We ran r2SCAN meta-GGA on a dilute K impurity in YGa2 in P6/mmm, hexagonal and found that its Y-site substitutional solution enthalpy of K is 0.61 eV, its solution energy of K on the Y site at saturation is 1.21 eV, its volume change per K atom substituting for Y is 12.1 Å^3 and its K–vacancy binding energy for K on the Y site is 0.14 eV.